Simulation summary

inverse Heusler Mn2CoGe (F-43m), (001)-plane biaxial strain: -2.25%, cell clamped out of plane / SevenNet-0 (machine-learned potential) / energy relative to the unstrained cell 13.60 meV/atom / mean in-plane stress, positive in tension -8.713 GPa